[DFT-r2SCAN] InAl3P4 (space group P-43m), platinum-on-indium substitution, chemically ordered alloy: Bader charge of the Pt atom (defect charge +2) = -0.23 e, Bader charge of the Pt atom (defect charge -2) = -0.40 e
[DFT-r2SCAN] alpha-aluminium oxide, platinum-on-aluminum substitution: Bader charge of the Pt atom (defect charge -5) = -1.59 e
[DFT-r2SCAN] hafnium zirconate (HfZrO4) (space group Cmmm), platinum in an interstitial position: Bader charge of the Pt atom (defect charge +4) = 1.46 e, Bader charge of the Pt atom (defect charge +2) = 0.71 e, Bader charge of the Pt atom (defect charge 0) = -0.15 e, Bader charge of the Pt atom (defect charge -2) = -0.89 e, Bader charge of the Pt atom (defect charge -4) = -1.40 e